DFT results

Q: What does PBE0@PBE give for cubic BaSnO$_{3}$ (Pm$\bar{3}$m, No. 221)?
A: The computed minimum direct band gap is 3.662 eV.
In the lab, BaSnO3 (Pm-3m) shows a smallest direct gap of 3.5 eV (single crystal, onset of direct absorption, approximate, ellipsometry).

Task: estimate the GW (G0W0 from PBE) result for InAl3P4 (R3m) (+1.5% biaxial strain in the (10-10) plane).
Answer: computed minimum direct band gap 2.376 eV

Task: estimate the optB86b-vdW result for trigonal PtSSe (P3m1, No. 156).
Answer: computed minimum direct band gap 0.707 eV

Task: estimate the HSE03 result for rhombohedral Sc$_{3}$GaAlN$_{5}$ (R3m, No. 160).
Answer: computed minimum direct band gap 2.559 eV